According to SCAN, Pb₃SnS₄ (#15) (remark: doubtful: it includes the strain energy of another functional's geometry) has an E_rel (reference: C2/m ordering, 42% unlike pairs) of -0.119 meV atom⁻¹.
At the PBEsol level, Rb2Al2As2O (C2/m) shows a transverse sound velocity v_t of the polycrystalline aggregate of 2.441 km s⁻¹ and a Debye characteristic temperature from elastic data of 279.9 K.
According to MACE-MPA-0 (machine-learned potential), Fe2AsI (R3m) has an arithmetic mean of the Voigt and Reuss shear moduli of 10.51 GPa, a Hill-averaged Young's modulus of 28.78 GPa, a C11 of 59.46 GPa, a C12 of 37.23 GPa, a C13 of 14.88 GPa and a C33 of 76.93 GPa.
According to r2SCAN, Ba₂CuAsBi (#36) has a volume per atom of 33.3 Å^3/atom.
According to r2SCAN, Sc₂Bi₂TeSe (#99) has a theoretical E_gap of 0.00 eV.
At the r2SCAN level, Nb₂Co₂GeSi (#26) (at p = 8 GPa) shows a distance from Nb to its farthest first-shell neighbor of 2.908 angstrom and a relative volume change of -3.243 %.
At the HSE06 level, AuCuO (#11) (+1% (100) biaxial strain) shows a theoretical E_g^dir of 1.511 eV.
According to r2SCAN, CaMg₅As₄ (#164) has a length of lattice vector a of 4.301 angstrom, a length of lattice vector c of 13.85 angstrom, a mass per unit volume of 3.452 g/cm³ and a mean NN distance of 2.694 angstrom.
According to MN12-SX, Bi₃NbO₇ (#20) has a theoretical E_gap of 3.25 eV.
According to r2SCAN, ZGP (#43) (remark: doubtful: two programs disagree under PBEsol) has an extinction coefficient κ (λ = 589 nm) of 0.106.
At the PBEsol+SOC level, NpCo₂Ge₂ (#139) shows a net spin moment of 0.71 μB per atom.
According to GAM, Ga₂Al₄AsSb₅ (#156) has a K_0 of 44 GPa.